Task: estimate the Pollmann-Büttner model on r2SCAN+rVV10, with the ions' screening result for BaTa2S4 in Pmm2.
Answer: direct exciton binding energy including phonon screening 0.0228 eV and direct exciton radius aX (lattice polarisation included) 22.1 Å

Q: What does r2SCAN+rVV10 give for MgBeF4 (magnesium beryllium fluoride) in Cmcm?
A: The enthalpy of formation is -3.67 eV/atom.

Q: What does DFT (PBEsol) give for InSnTe (indium tin telluride) in P3m1?
A: The enthalpy of formation is -0.10 eV/atom.

Task: estimate the DFT (r2SCAN) result for LiNbF6 (lithium niobium fluoride) in R-3.
Answer: volumetric mass density 3.33 g/cc, energy above the lowest-energy combination of other phases -84 meV/atom and cohesive energy 5.04 eV/atom

Q: What does DFT (PBEsol) give for Cu3ZrSe4 (copper zirconium selenide) in P-43m?
A: The calculated band-gap energy is 0.00 eV.

Q: What does DFT (r2SCAN) give for LiDyTi2O6 (lithium dysprosium titanium oxide) in Pmn2_1 (remark: 4f levels left out)?
A: The calculated band-gap energy is 3.39 eV.

Task: estimate the DFT (r2SCAN) result for Ca7Al5Si5H3 in P-6m2.
Answer: volumetric mass density 2.22 g/cc, cohesive energy 3.59 eV/atom and electronic density of states at the Fermi level N(EF) 0.338 per eV per atom

Experiment gives Ca3UO6 (phase not stated) a formation enthalpy of -3305.4 kJ/mol (298.15 K, solution calorimetry).
Task: estimate the DFT (r2SCAN) result for Ca3UO6 (calcium uranium oxide) in P2_1/c.
Answer: enthalpy of formation -3.40 eV/atom

Q: What does hybrid DFT (HSE06) give for Cs2Be2O3 in P21/c?
A: The calculated band-gap energy is 4.90 eV.

Q: What does DFT (r2SCAN) give for PdAg15H2 (palladium silver hydride) in I4/mmm?
A: The enthalpy of formation is 0.03 eV/atom.

Task: estimate the DFT (r2SCAN) result for LiMgSCl in Pmn2_1.
Answer: average volume per atom 21.9 Å3/atom

Q: What does DFT (r2SCAN) give for Na9Sn4 intermetallic in P6_3/mmc?
A: The degree of current spin polarization (negative when minority-spin dominated) is 0.0 %, the minimum plasma energy ħω_p over all directions is 1.42 eV, the maximum plasma frequency over all directions is 3.21 eV, the resistivity × mean free path (ρλ) is 35.1 10⁻¹⁶ Ω m², the resistivity times electron mean free path along the axis where the product is smallest is 26.1 10⁻¹⁶ Ω m² and the ρλ along the worst axis is 113.9 10⁻¹⁶ Ω m².